rhombohedral boron nitride, isolated sheet, number of layers: 4 by rev-vdW-DF2 => mean distance to the nearest neighbour 1.449 Å, height between the outermost atoms 9.814 Å, mean spacing of the layers 3.271 Å
Cd$_2$Zn$_3$S$_3$Te$_2$ (space group R3m), (11-20)-oriented surface, 6.1 Å slab by GGA-PBEsol => mean distance to the nearest neighbour 2.388 Å, distance between the film's outermost nuclei 5.012 Å, shortest distance between two atoms 2.243 Å
LaGa2, (11-20) film, about 8 Å thick, with Si for the outermost Ga by GGA-PBEsol => mean distance to the nearest neighbour 2.697 Å, height between the outermost atoms 6.356 Å, distance from a replaced site to the nearest atom of the rest of the film 2.427 Å
Ni$_3$Sn$_3$Bi (space group Cm), (010)-oriented surface, 6.1 Å slab by r²SCAN => mean distance to the nearest neighbour 2.556 Å, distance between the film's outermost nuclei 4.522 Å, shortest distance between two atoms 2.489 Å
AlBN2 (space group R3m), (11-20) surface, 7.1 Å film by r²SCAN => mean distance to the nearest neighbour 1.591 Å, distance between the film's outermost nuclei 5.943 Å, shortest distance between two atoms 1.452 Å
indium monobismuthide, (100)-oriented slab, ≈7 Å thick, Bi → P substitution at the outermost Bi sites by GGA-PBE => mean distance to the nearest neighbour 2.710 Å, height between the outermost atoms 4.545 Å, distance from a replaced site to the nearest atom of the rest of the film 2.635 Å
TaNbC$_2$ (space group R-3m), (11-20)-oriented surface, 4.8 Å slab by GGA-PBE => mean distance to the nearest neighbour 2.176 Å, distance between the film's outermost nuclei 3.184 Å, shortest distance between two atoms 2.117 Å
ZrTiSi$_2$ (space group Pmn2$_1$), (100)-oriented surface, 9.2 Å slab by GGA-PBEsol => mean distance to the nearest neighbour 2.496 Å, distance between the film's outermost nuclei 7.548 Å, shortest distance between two atoms 2.382 Å